DFT results

transition-state theory on r2SCAN-D4//PBE0-D3(BJ) with Lindemann falloff predicts that the gas-phase reaction Al(dmap)(CH3)2 → Al(CH3N(CH2)CH2CH(CH3)O)(CH3) + CH4 (dmap: 1-dimethylamino-2-propoxide) (remark: the same calculation in ωB97M-V missed its lab check on main-group rates) has a log10 of the pressure-dependent rate constant in s⁻¹ at 300 °C and 100 Pa of N2 of -7.6.
r²SCAN predicts that a regular Si-Si bond near the SiO2/Si0.5Ge0.5(001) interface with Si0.5Ge0.5 strained to Si (1.6 Å into the Si0.5Ge0.5 from interface 1, total charge 0, reaction: Si-Si + H2 → Si-H + H-Si) (remark: one path at one site in one model; not checked against measurements) has a reverse reaction barrier of 1.57 eV.